Relaxed structures from a DFT study of these cases:
- an O vacancy with added 2 F near the interface of orthorhombic Hf0.5Zr0.5O2(100) on amorphous Al2O3
- an O vacancy near the interface of orthorhombic Hf0.5Zr0.5O2(100) on amorphous Al2O3

They can include metastable forms and reference structures, such as a clean host or a free molecule. Learned potentials proposed many of the starting structures, and made any amorphous part.

A periodic cell (Al54F2Hf25O180Zr25, charge -2), relaxed in r2SCAN:
286
Lattice="11.3069 0 0 0.0483 11.343 0 0 0 24.4208" pbc="T T T"
O 7.102 3.969 0.012
O 6.179 1.604 0.062
O 1.373 3.412 0.145
O 8.607 6.122 0.145
O 3.608 8.194 0.097
O 7.512 8.697 0.104
O 4.474 10.791 0.08
O 4.681 4.489 0.201
O 10.07 10.078 0.379
O 8.982 2.178 0.499
O 11.113 6.452 0.503
O 1.799 10.99 0.512
Zr 6.414 11.109 0.929
Zr 4.131 6.4 1.049
Zr 1.905 1.655 1.123
Zr 8.856 4.252 1.144
Zr 11.096 8.319 1.234
Hf 5.533 3.053 1.444
Hf 1.068 5.072 1.412
Hf 9.87 0.618 1.542
Hf 7.543 7.217 1.498
Hf 3.249 9.744 1.45
O 3.781 1.833 1.77
O 8.16 10.952 1.954
O 10.648 4.041 2.052
O 1.549 8.606 2.053
O 5.933 6.148 2.198
O 9.435 7.925 2.407
O 5.092 10.216 2.446
O 0.413 1.137 2.477
O 7.308 3.412 2.532
O 2.795 5.639 2.509
O 6.061 1.222 2.676
O 3.869 8.005 2.711
O 1.63 3.396 2.762
O 8.371 5.673 2.779
O 10.573 10.271 2.847
O 0.373 6.423 3.071
O 7.093 8.542 3.092
O 2.643 10.946 3.106
O 9.393 1.763 3.2
O 4.873 3.937 3.195
Zr 4.356 0.644 3.721
Zr 8.805 9.663 3.711
Zr 11.156 2.884 3.78
Zr 2.115 7.447 3.788
Zr 6.591 5.13 3.861
Hf 7.56 1.843 4.067
Hf 3.072 4.087 4.104
Hf 9.889 6.369 4.069
Hf 5.33 8.667 4.086
Hf 0.804 10.903 4.094
O 3.176 2.02 4.605
O 10.023 4.338 4.636
O 0.943 8.874 4.643
O 7.709 11.117 4.62
O 5.442 6.627 4.656
O 0.145 1.277 5.11
O 2.41 5.829 5.09
O 9.216 8.095 5.077
O 4.686 10.399 5.098
O 6.944 3.528 5.155
O 5.795 1.311 5.347
O 1.325 3.55 5.394
O 8.114 5.816 5.351
O 3.552 8.135 5.358
O 10.335 10.376 5.409
O 8.839 2.005 5.805
O 4.348 4.29 5.809
O 11.129 6.574 5.794
O 6.634 8.856 5.792
O 2.085 11.094 5.82
Zr 1.968 1.793 6.426
Zr 8.771 4.07 6.414
Zr 4.235 6.373 6.399
Zr 10.976 8.657 6.433
Zr 6.508 10.919 6.397
Hf 9.981 0.597 6.749
Hf 5.502 2.884 6.741
Hf 0.968 5.155 6.707
Hf 7.784 7.4 6.683
Hf 3.222 9.698 6.739
O 6.103 6.193 7.167
O 3.808 1.721 7.313
O 10.613 3.986 7.273
O 1.525 8.589 7.293
O 8.286 10.817 7.366
O 2.734 5.676 7.647
O 0.456 1.116 7.695
O 7.266 3.438 7.719
O 5.006 10.185 7.741
O 9.509 7.955 7.768
O 6.22 1.173 7.992
O 1.638 3.381 8.049
O 8.502 5.666 7.967
O 3.925 7.955 7.974
O 10.633 10.204 7.999
O 9.414 1.847 8.421
O 0.397 6.296 8.427
O 7.122 8.336 8.421
O 4.917 3.993 8.472
O 2.689 10.778 8.523
Zr 6.656 5.221 8.981
Zr 2.16 7.348 8.994
Zr 4.498 0.511 9.075
Zr 11.12 2.873 9.056
Zr 8.557 9.683 9.184
Hf 0.791 10.733 9.268
Hf 7.647 1.931 9.401
Hf 3.144 3.903 9.379
Hf 9.921 6.442 9.355
Hf 5.385 8.707 9.384
O 5.393 6.567 9.792
O 0.974 8.751 9.932
O 3.25 1.907 10.008
O 10.159 4.447 9.991
O 0.211 1.153 10.221
O 2.503 5.669 10.18
O 8.146 0.096 10.273
O 7.104 3.661 10.271
O 8.102 5.952 10.527
O 9.37 8.128 10.474
O 5.823 1.415 10.644
O 3.509 8.041 10.636
O 1.315 3.431 10.699
O 4.597 10.34 10.67
O 10.422 10.378 10.662
O 6.966 8.954 10.931
O 9.052 2.23 11.129
O 4.406 4.181 11.212
O 11.173 6.624 11.205
O 2.023 10.825 11.3
Zr 1.828 1.497 11.524
Zr 4.198 6.245 11.547
Zr 6.569 10.9 11.499
Zr 8.639 4.21 11.638
Zr 11.109 8.753 11.706
Hf 0.803 5.009 11.847
Hf 9.908 0.565 12.025
Hf 7.983 7.436 11.989
Hf 3.314 9.467 12.104
Hf 5.266 2.66 12.269
O 6.011 6.853 12.267
O 10.441 4.197 12.663
O 2.419 5.833 12.657
O 8.425 10.689 12.736
O 0.286 1.654 12.85
O 3.316 1.961 12.822
O 7.054 3.348 12.917
O 1.521 8.476 12.942
F 5.284 9.654 13.034
O 8.346 5.735 13.103
O 11.132 10.425 13.112
O 5.894 0.814 13.171
O 3.919 7.605 13.288
O 9.76 8.175 13.287
O 1.306 3.873 13.819
O 9.35 2.033 13.929
Al 10.894 2.981 13.893
Al 5.661 7.661 13.89
O 7.386 8.203 13.873
Al 2.218 7.016 13.963
O 2.916 10.293 13.999
O 4.481 3.732 14.11
Al 8.542 9.568 14.129
Al 2.853 3.006 14.173
Al 1.128 10.077 14.24
Al 7.858 2.801 14.371
O 0.489 6.443 14.577
Al 6.193 0.382 14.849
Al 7.809 5.891 14.768
O 5.979 6.045 14.772
Al 10.457 7.662 14.94
Al 4.564 5.07 15.218
O 7.513 10.582 15.24
O 2.813 5.548 15.335
Al 4.021 9.773 15.296
O 8.072 4.235 15.412
Al 0.993 4.904 15.405
F 2.804 7.982 15.368
O 5.301 8.526 15.45
O 6.858 1.877 15.465
O 0.62 8.788 15.524
O 10.797 3.881 15.566
O 9.628 9.396 15.596
O 0.786 11.262 15.635
O 2.333 2.44 15.676
O 9.09 6.72 15.764
O 4.871 11.285 15.827
Al 1.638 1.161 16.538
Al 9.364 4.044 16.627
Al 11.073 10.076 16.566
O 3.043 9.927 16.738
Al 8.348 10.286 16.809
O 4.526 4.911 16.983
Al 6.158 8.203 16.992
Al 2.006 8.571 16.956
Al 7.31 1.969 17.158
O 9.053 2.378 17.205
O 1.162 5.215 17.243
O 6.7 6.493 17.369
O 7.846 8.682 17.406
Al 2.939 5.608 17.46
Al 4.235 11.039 17.546
O 9.876 11.018 17.491
O 7.36 0.28 17.713
Al 8.59 6.939 17.663
O 0.48 1.575 17.809
O 2.948 7.341 17.802
O 2.78 0.791 17.851
O 6.474 3.213 17.93
Al 6.036 4.88 17.893
O 5.265 9.412 17.891
O 8.948 5.104 17.985
O 0.668 9.273 17.954
Al 10.117 1.309 18.137
O 10.346 7.155 18.275
Al 0.223 5.846 18.618
O 5.065 0.312 18.969
Al 1.642 1.128 19.209
O 3.093 5.329 19.302
Al 11.33 8.348 19.347
Al 6.909 0.07 19.416
O 5.88 4.968 19.649
O 1.169 6.984 19.573
Al 4.961 9.203 19.583
O 7.966 6.831 19.724
Al 3.014 7.232 19.745
O 10.116 2.087 19.762
O 1.645 2.855 19.821
O 10.811 4.712 19.763
O 4.96 7.466 19.834
Al 9.008 5.14 19.949
O 3.199 9.198 19.86
O 0.531 11.256 20.041
O 8.68 0.129 20.15
O 9.812 8.915 20.159
O 6.747 1.62 20.331
O 4.433 2.852 20.304
O 8.1 3.689 20.317
Al 3.03 3.888 20.265
Al 6.292 6.485 20.336
O 6.372 9.999 20.32
Al 4.489 1.095 20.429
Al 0.016 3.176 20.408
Al 6.254 3.388 20.417
O 2.802 0.545 20.487
Al 8.536 1.94 20.645
Al 2.043 10.264 20.747
Al 10.228 10.618 20.666
O 0.807 8.972 20.993
Al 8.888 7.708 21.145
O 9.3 5.996 21.561
O 3.029 7.175 21.808
O 5.016 0.308 21.96
O 2.499 4.306 21.953
O 7.723 8.731 22.033
O 0.164 2.751 22.118
O 6.403 6.278 22.07
Al 6.334 10.296 22.074
O 6.183 3.543 22.244
O 8.689 2.069 22.41
O 0.449 6.358 22.441
Al 0.255 8.119 22.412
O 2.773 10.117 22.417
O 10.285 10.576 22.422
O 5.285 8.909 22.546
Al 2.111 5.913 22.648
Al 3.58 8.568 22.789
Al 1.752 2.979 22.898
O 9.847 7.994 22.895
Al 3.645 0.157 23.087
Al 6.575 7.8 23.113
Al 7.224 2.514 23.347
Al 10.041 6.001 23.289
O 2.711 1.607 23.359
Al 10.145 2.464 23.426
Al 6.028 4.997 23.388
Al 8.841 9.598 23.405
O 7.425 10.88 23.376
O 10.014 4.225 23.761
O 0.806 8.935 23.833
Al 0.243 10.681 23.819
O 11.133 1.1 24.223
O 5.901 6.698 24.321
O 2.403 5.852 24.374

A periodic cell (Al54F2Hf25O180Zr25, charge +2), relaxed in r2SCAN:
286
Lattice="11.3069 0 0 0.0483 11.343 0 0 0 24.4208" pbc="T T T"
O 6.208 1.591 0.077
O 7.126 3.96 0.053
O 3.638 8.17 0.109
O 7.542 8.7 0.115
O 4.514 10.751 0.082
O 1.422 3.4 0.168
O 4.71 4.48 0.207
O 8.636 6.124 0.152
O 10.102 10.086 0.384
O 8.973 2.172 0.469
O 11.148 6.455 0.502
O 1.843 10.989 0.503
Zr 6.439 11.101 0.94
Zr 1.929 1.64 1.142
Zr 8.878 4.259 1.145
Zr 4.163 6.377 1.054
Zr 11.115 8.322 1.234
Hf 5.556 3.04 1.446
Hf 1.089 5.064 1.415
Hf 9.882 0.625 1.543
Hf 7.563 7.217 1.504
Hf 3.27 9.73 1.456
O 3.807 1.814 1.793
O 8.186 10.945 1.96
O 10.667 4.031 2.059
O 1.565 8.602 2.06
O 5.944 6.165 2.22
O 9.455 7.921 2.415
O 0.426 1.134 2.493
O 2.808 5.637 2.524
O 5.102 10.215 2.466
O 7.322 3.412 2.558
O 6.085 1.213 2.684
O 3.881 7.997 2.722
O 1.645 3.392 2.775
O 8.383 5.672 2.786
O 10.591 10.27 2.846
O 0.384 6.41 3.085
O 7.107 8.541 3.102
O 2.655 10.945 3.107
O 9.403 1.765 3.205
O 4.887 3.934 3.207
Zr 4.363 0.648 3.707
Zr 8.817 9.666 3.698
Zr 11.158 2.896 3.772
Zr 2.128 7.431 3.777
Zr 6.598 5.131 3.856
Hf 7.566 1.851 4.059
Hf 3.082 4.088 4.1
Hf 9.891 6.378 4.061
Hf 5.338 8.662 4.077
Hf 0.816 10.9 4.082
O 3.175 2.021 4.615
O 0.952 8.862 4.637
O 7.722 11.123 4.613
O 10.011 4.345 4.651
O 5.447 6.619 4.687
O 0.153 1.281 5.127
O 2.417 5.827 5.123
O 9.222 8.101 5.087
O 4.693 10.397 5.117
O 6.947 3.537 5.187
O 5.804 1.314 5.347
O 1.311 3.557 5.394
O 8.1 5.84 5.373
O 3.558 8.133 5.371
O 10.367 10.377 5.412
O 8.85 2.03 5.818
O 4.352 4.295 5.83
O 11.132 6.57 5.806
O 6.628 8.856 5.8
O 2.088 11.082 5.831
Zr 1.954 1.792 6.387
Zr 8.761 4.095 6.395
Zr 4.234 6.37 6.392
Zr 11.015 8.636 6.377
Zr 6.518 10.913 6.365
Hf 9.991 0.623 6.699
Hf 5.508 2.883 6.72
Hf 0.972 5.149 6.705
Hf 7.772 7.429 6.696
Hf 3.265 9.701 6.723
O 6.092 6.263 7.242
O 3.795 1.72 7.279
O 10.591 3.992 7.296
O 1.541 8.582 7.291
O 8.335 10.814 7.284
O 0.461 1.111 7.741
O 2.737 5.659 7.705
O 7.275 3.421 7.768
O 9.531 7.959 7.765
O 5.056 10.206 7.791
O 6.166 1.161 8
O 1.618 3.386 8.031
O 8.464 5.681 7.99
O 3.906 7.958 7.992
O 10.67 10.2 8.009
O 9.411 1.774 8.469
O 4.91 3.986 8.475
O 0.377 6.293 8.455
O 7.172 8.518 8.453
O 2.687 10.806 8.502
Zr 4.393 0.6 9.005
Zr 11.111 2.874 9.031
Zr 6.631 5.174 8.998
Zr 2.117 7.392 8.987
Zr 8.868 9.713 9.036
Hf 3.1 4.017 9.323
Hf 9.887 6.403 9.346
Hf 0.819 10.832 9.277
Hf 7.608 1.902 9.372
Hf 5.382 8.61 9.367
O 5.377 6.564 9.813
O 3.188 1.971 9.911
O 0.939 8.823 9.938
O 7.721 11.2 9.905
O 10.074 4.383 9.997
O 2.439 5.732 10.222
O 0.178 1.191 10.323
O 7.008 3.607 10.368
O 9.291 8.125 10.43
O 8.063 5.892 10.55
O 4.723 10.36 10.498
O 10.293 10.445 10.609
O 5.753 1.386 10.661
O 1.304 3.487 10.695
O 3.51 8.077 10.657
O 6.745 8.912 11.013
O 8.889 2.043 11.15
O 4.349 4.221 11.195
O 11.116 6.635 11.22
O 2.089 10.917 11.22
Zr 1.89 1.593 11.504
Zr 4.132 6.263 11.581
Zr 11.042 8.779 11.64
Zr 6.567 10.939 11.576
Zr 8.643 4.173 11.653
Hf 0.825 5.065 11.867
Hf 7.853 7.418 11.931
Hf 3.326 9.553 12.047
Hf 10.047 0.656 12.136
Hf 5.359 2.76 12.194
O 5.939 6.703 12.353
O 8.42 10.746 12.623
O 3.429 1.969 12.748
O 10.472 4.143 12.656
O 2.404 5.929 12.695
O 0.42 1.668 12.936
O 1.492 8.538 12.862
O 7.12 3.401 12.987
F 5.211 9.858 13
O 8.399 5.762 13.135
O 11.159 10.411 13.073
O 6.032 0.9 13.172
O 9.626 8.175 13.185
O 3.885 7.733 13.381
O 7.252 8.307 13.747
O 1.393 3.914 13.849
O 9.453 1.979 13.907
Al 10.991 3.001 13.939
Al 5.622 7.606 13.942
Al 2.21 7.121 14.009
Al 8.459 9.58 13.96
O 2.941 10.349 13.95
Al 2.903 2.934 14.139
O 4.46 3.779 14.101
Al 1.188 9.962 14.177
Al 7.944 2.724 14.373
O 0.435 6.402 14.478
Al 10.219 7.254 14.626
Al 6.257 0.404 14.84
Al 7.755 5.711 14.775
O 5.987 6.025 14.838
Al 4.529 5.094 15.225
O 7.56 10.563 15.207
O 2.846 5.805 15.331
F 1.927 8.402 15.267
Al 4.038 9.829 15.261
O 8.175 4.129 15.438
Al 1.054 4.949 15.403
O 9.626 9.67 15.351
O 6.946 1.851 15.49
O 5.233 8.498 15.474
O 10.825 8.815 15.483
O 2.323 2.284 15.579
O 10.871 3.884 15.59
O 8.958 6.678 15.705
O 0.93 11.014 15.666
O 4.926 11.317 15.79
Al 1.697 1.045 16.529
Al 9.448 3.959 16.689
O 3.192 9.931 16.78
Al 11.269 10.083 16.788
Al 8.344 10.295 16.821
O 4.498 4.835 16.97
Al 6.179 8.166 16.982
Al 7.376 1.979 17.181
O 1.246 5.245 17.221
O 9.132 2.297 17.278
O 7.911 8.643 17.293
O 6.694 6.472 17.426
Al 2.997 5.639 17.496
O 9.907 10.87 17.536
Al 4.38 11.123 17.526
O 7.377 0.268 17.694
Al 8.613 6.918 17.692
O 2.863 0.8 17.849
O 0.483 1.342 17.792
O 6.529 3.228 17.92
Al 6.003 4.861 17.919
O 3.308 7.307 17.9
Al 2.567 8.855 17.936
O 5.392 9.424 17.912
O 9.072 5.109 17.974
O 0.85 9.255 18.046
Al 10.111 1.172 18.296
O 10.4 7.193 18.284
Al 0.278 5.874 18.579
O 5.139 0.313 19.006
Al 1.689 1.124 19.203
O 3.164 5.267 19.334
Al 6.993 0.111 19.425
Al 0.07 8.315 19.404
O 1.32 7.011 19.471
Al 5.084 9.248 19.602
O 3.201 9.3 19.618
O 5.89 4.975 19.678
O 8.033 6.84 19.711
O 10.229 2.177 19.787
O 1.7 2.85 19.77
O 10.915 4.78 19.785
Al 3.174 7.03 19.873
O 8.858 0.221 19.961
Al 9.099 5.167 19.964
O 5.021 7.531 19.972
O 0.578 11.237 20.054
O 9.87 8.925 20.187
O 6.867 1.638 20.334
O 4.511 2.828 20.333
O 8.156 3.743 20.309
Al 3.094 3.826 20.291
O 6.494 10.035 20.34
Al 0.117 3.243 20.439
Al 6.369 6.482 20.359
O 2.84 0.547 20.49
Al 4.528 1.083 20.461
Al 6.321 3.397 20.466
Al 8.636 2.024 20.638
Al 10.282 10.624 20.684
Al 2.067 10.284 20.766
O 0.896 8.928 20.995
Al 8.942 7.718 21.177
O 9.358 6.012 21.571
O 3.095 7.141 21.797
O 5.066 0.289 21.966
O 2.55 4.287 21.956
O 7.772 8.732 22.049
O 0.243 2.773 22.135
O 6.485 6.261 22.087
Al 6.391 10.293 22.105
O 6.273 3.521 22.277
O 8.77 2.07 22.396
O 0.501 6.367 22.43
Al 0.303 8.124 22.439
O 2.873 10.072 22.363
O 10.326 10.586 22.425
O 5.341 8.895 22.544
Al 2.146 5.889 22.663
Al 3.651 8.536 22.816
Al 1.82 2.969 22.93
O 9.896 8.001 22.918
Al 3.695 0.135 23.101
Al 6.629 7.784 23.127
Al 10.083 6.005 23.308
O 2.763 1.584 23.366
Al 7.327 2.484 23.405
Al 10.208 2.474 23.424
Al 6.081 4.979 23.403
Al 8.877 9.6 23.43
O 7.481 10.891 23.388
O 10.057 4.229 23.776
O 0.856 8.956 23.84
Al 0.273 10.693 23.838
O 11.167 1.111 24.244
O 5.933 6.687 24.329
O 2.431 5.837 24.381

A periodic cell (Al54F2Hf25O180Zr25), relaxed in r2SCAN:
286
Lattice="11.3069 0 0 0.0483 11.343 0 0 0 24.4208" pbc="T T T"
O 7.104 3.95 0.021
O 6.189 1.586 0.075
O 3.614 8.184 0.105
O 7.498 8.706 0.127
O 4.478 10.783 0.094
O 1.375 3.401 0.161
O 4.687 4.478 0.217
O 8.607 6.117 0.154
O 10.074 10.075 0.388
O 9.001 2.17 0.52
O 11.116 6.441 0.522
O 1.799 10.976 0.537
Zr 6.428 11.078 0.914
Zr 4.134 6.386 1.047
Zr 1.908 1.641 1.128
Zr 8.859 4.243 1.139
Zr 11.099 8.315 1.228
Hf 5.537 3.033 1.447
Hf 1.069 5.061 1.415
Hf 9.878 0.607 1.545
Hf 7.541 7.207 1.498
Hf 3.25 9.729 1.452
O 3.784 1.814 1.797
O 8.167 10.941 1.968
O 10.646 4.036 2.074
O 1.551 8.585 2.063
O 5.928 6.151 2.219
O 9.439 7.911 2.417
O 0.417 1.126 2.497
O 7.308 3.4 2.546
O 2.796 5.628 2.524
O 5.094 10.2 2.463
O 6.067 1.207 2.689
O 3.87 7.988 2.724
O 1.632 3.384 2.775
O 8.368 5.662 2.79
O 10.583 10.255 2.859
O 0.376 6.398 3.101
O 7.097 8.527 3.111
O 2.651 10.924 3.127
O 9.399 1.748 3.222
O 4.877 3.923 3.211
Zr 4.356 0.632 3.711
Zr 8.805 9.651 3.699
Zr 11.149 2.883 3.774
Zr 2.12 7.421 3.781
Zr 6.588 5.122 3.857
Hf 7.558 1.834 4.057
Hf 3.073 4.077 4.102
Hf 9.88 6.365 4.062
Hf 5.327 8.653 4.08
Hf 0.81 10.888 4.093
O 3.177 2.01 4.622
O 0.949 8.851 4.647
O 7.719 11.107 4.622
O 10.008 4.334 4.656
O 5.437 6.611 4.683
O 0.154 1.269 5.131
O 2.416 5.815 5.12
O 9.221 8.091 5.094
O 4.694 10.386 5.125
O 6.947 3.521 5.175
O 5.804 1.296 5.36
O 1.313 3.543 5.399
O 8.096 5.83 5.374
O 3.554 8.124 5.378
O 10.37 10.363 5.431
O 8.847 2.011 5.824
O 4.356 4.283 5.828
O 11.129 6.558 5.813
O 6.627 8.841 5.807
O 2.091 11.069 5.842
Zr 1.956 1.779 6.402
Zr 8.763 4.08 6.398
Zr 4.237 6.36 6.399
Zr 11.019 8.623 6.394
Zr 6.522 10.898 6.382
Hf 9.99 0.61 6.714
Hf 5.505 2.869 6.727
Hf 0.971 5.137 6.712
Hf 7.78 7.419 6.704
Hf 3.268 9.689 6.741
O 6.102 6.25 7.231
O 3.794 1.709 7.302
O 10.597 3.967 7.294
O 1.544 8.575 7.302
O 8.335 10.8 7.304
O 0.464 1.094 7.739
O 7.274 3.404 7.748
O 2.739 5.649 7.689
O 9.539 7.945 7.78
O 5.062 10.191 7.803
O 6.165 1.143 8.019
O 1.627 3.37 8.043
O 8.482 5.664 7.981
O 3.917 7.945 7.995
O 10.669 10.186 8.033
O 9.414 1.76 8.473
O 4.916 3.976 8.474
O 0.388 6.274 8.458
O 7.183 8.5 8.462
O 2.695 10.789 8.52
Zr 4.404 0.576 9.043
Zr 11.12 2.853 9.043
Zr 6.656 5.163 8.994
Zr 2.133 7.368 9.003
Zr 8.877 9.692 9.074
Hf 3.119 3.977 9.344
Hf 0.826 10.795 9.305
Hf 7.615 1.875 9.387
Hf 9.902 6.386 9.367
Hf 5.395 8.594 9.391
O 5.391 6.544 9.799
O 7.738 11.178 9.94
O 3.198 1.939 9.954
O 10.088 4.366 9.998
O 0.958 8.796 9.959
O 2.481 5.703 10.203
O 0.193 1.168 10.31
O 7.055 3.602 10.319
O 8.081 5.9 10.537
O 9.327 8.111 10.458
O 4.744 10.336 10.511
O 3.527 8.053 10.642
O 10.308 10.417 10.642
O 5.774 1.365 10.693
O 1.306 3.461 10.703
O 6.785 8.896 11.022
O 8.886 2.008 11.152
O 4.381 4.174 11.202
O 11.133 6.605 11.218
O 2.099 10.89 11.251
Zr 1.863 1.562 11.541
Zr 4.179 6.233 11.572
Zr 6.58 10.899 11.623
Zr 8.615 4.164 11.657
Zr 11.067 8.741 11.707
Hf 0.798 5.014 11.887
Hf 7.924 7.412 11.978
Hf 3.301 9.482 12.087
Hf 10.001 0.62 12.166
Hf 5.309 2.7 12.265
O 6.001 6.705 12.318
O 10.434 4.103 12.645
O 2.426 5.837 12.667
O 8.43 10.694 12.702
O 3.366 1.966 12.814
O 0.367 1.637 12.936
O 1.538 8.468 12.885
O 7.101 3.336 12.959
F 5.201 9.783 13
O 8.37 5.72 13.096
O 11.168 10.401 13.085
O 5.964 0.836 13.208
O 3.941 7.626 13.282
O 9.735 8.177 13.277
O 1.327 3.881 13.811
O 7.331 8.246 13.802
O 9.404 1.964 13.927
Al 10.943 2.977 13.946
Al 5.664 7.578 13.929
Al 2.229 7.018 13.971
O 2.905 10.276 13.992
O 4.506 3.728 14.112
Al 8.529 9.552 14.121
Al 2.879 3.003 14.179
Al 1.135 10.072 14.266
Al 7.906 2.741 14.397
O 0.487 6.433 14.548
Al 7.847 5.815 14.778
O 6.018 6.002 14.819
Al 6.199 0.384 14.897
Al 10.447 7.656 14.942
Al 4.574 5.048 15.249
O 7.523 10.577 15.23
O 2.828 5.55 15.311
Al 4.022 9.756 15.295
O 8.147 4.18 15.409
Al 1.021 4.917 15.42
F 2.808 7.982 15.367
O 5.305 8.504 15.447
O 6.884 1.867 15.497
O 0.618 8.773 15.51
O 10.833 3.866 15.583
O 9.628 9.382 15.575
O 0.774 11.253 15.633
O 2.32 2.417 15.657
O 9.082 6.712 15.75
O 4.864 11.273 15.828
Al 1.636 1.147 16.547
Al 11.07 10.058 16.57
Al 9.402 4.009 16.667
O 3.037 9.926 16.73
Al 8.345 10.273 16.813
O 4.513 4.89 17.006
Al 6.153 8.185 17.007
Al 2.019 8.562 16.979
Al 7.327 1.962 17.195
O 9.073 2.349 17.233
O 1.177 5.228 17.247
O 6.696 6.479 17.393
O 7.844 8.667 17.396
Al 2.948 5.605 17.514
O 9.873 10.993 17.49
Al 4.231 11.028 17.556
O 7.353 0.262 17.713
Al 8.586 6.928 17.68
O 0.478 1.556 17.817
O 2.972 7.34 17.813
O 2.785 0.788 17.855
O 6.485 3.216 17.938
Al 6.027 4.874 17.919
O 0.671 9.263 17.95
O 5.258 9.4 17.889
O 8.968 5.095 17.989
Al 10.124 1.269 18.181
O 10.348 7.158 18.27
Al 0.223 5.85 18.626
O 5.066 0.288 18.983
Al 1.647 1.128 19.217
O 3.097 5.331 19.333
Al 6.918 0.06 19.424
Al 11.33 8.347 19.352
O 1.175 6.989 19.571
Al 4.968 9.205 19.589
O 5.874 4.961 19.67
O 7.972 6.82 19.731
O 10.132 2.092 19.783
O 1.653 2.855 19.825
O 10.819 4.717 19.775
Al 3.02 7.238 19.772
O 4.966 7.468 19.848
O 3.204 9.198 19.869
Al 9.015 5.133 19.965
O 0.532 11.249 20.039
O 8.704 0.133 20.127
O 9.812 8.907 20.169
O 6.76 1.61 20.334
O 4.44 2.84 20.308
O 8.103 3.685 20.327
Al 3.041 3.879 20.283
Al 6.293 6.48 20.349
O 6.391 9.985 20.324
Al 4.489 1.085 20.435
Al 0.029 3.182 20.424
Al 6.258 3.377 20.427
O 2.801 0.544 20.5
Al 8.548 1.939 20.655
Al 10.236 10.608 20.675
Al 2.046 10.262 20.756
O 0.807 8.971 21
Al 8.889 7.701 21.154
O 9.301 5.991 21.576
O 3.027 7.173 21.817
O 5.024 0.299 21.966
O 2.511 4.296 21.971
O 0.175 2.749 22.133
O 6.404 6.271 22.084
O 7.728 8.721 22.051
Al 6.339 10.284 22.076
O 6.181 3.53 22.253
O 8.693 2.059 22.424
Al 0.259 8.112 22.417
O 2.772 10.115 22.431
O 10.286 10.57 22.431
O 0.452 6.351 22.453
O 5.286 8.904 22.557
Al 2.114 5.905 22.655
Al 3.581 8.565 22.795
Al 1.762 2.97 22.911
O 9.854 7.987 22.916
Al 3.655 0.15 23.093
Al 6.572 7.793 23.123
Al 7.217 2.498 23.344
Al 10.046 5.997 23.294
O 2.719 1.597 23.385
Al 10.154 2.456 23.433
Al 6.035 4.984 23.393
Al 8.848 9.592 23.409
O 7.431 10.875 23.379
O 10.021 4.219 23.775
O 0.812 8.928 23.841
Al 0.249 10.674 23.822
O 11.145 1.091 24.234
O 5.911 6.686 24.338
O 2.405 5.841 24.385
